First-principles data

Compound; Symmetry; Case; Functional; Remark; Result
IrMn3Ti4; Pmmm; -; SevenNet-0 (machine-learned potential); -; average volume per atom 14 Å³ per atom
CoH6Rb3; Fm-3m; neutral V_Co defect, relative to the pure elements, supercell of 40 atoms; LDA; doubtful: it includes the strain energy of another functional's geometry; formation energy 3.7 eV